Simulation summary

r2SCAN predicts that UWN₄ [P4/mmm] (ε_biax = +0.5% in the (001) plane) has a density of states within about 0.2 eV of the Fermi level of 0.299 states/eV per atom, an energy relative to the unstrained cell of 1.204 meV/atom and a mean in-plane stress, positive in tension of 3.418 GPa.

revTPSS gives Cs5AuO2Te [P4/mmm] (-0.75% uniaxial strain along [001]) a median energy of the optical transitions of 5.713 eV.